{"formula": "NiSi2 (nickel silicide)", "sg": "#225", "case": "random distribution of Pt on the Ni sublattice, 2.9 defects per 100 lattice sites, i.e. 9% of the Ni sublattice, static lattice, directionally averaged", "xc": "LDA + Kubo-Greenwood on PBEsol geometries", "residual electrical resistivity [μΩ-cm]": 12.2, "residual resistivity per unit defect concentration [μΩ cm per % of sites]": 4.2}
{"formula": "Rh", "sg": "#225", "case": "random distribution of Ar on the Rh sublattice, concentration of 2.9 per 100 host sites, no thermal vibrations, isotropic average", "xc": "PBEsol + Kubo-Greenwood", "residual electrical resistivity [μΩ-cm]": 11.7, "residual resistivity per unit defect concentration [μΩ cm per % of sites]": 4.1}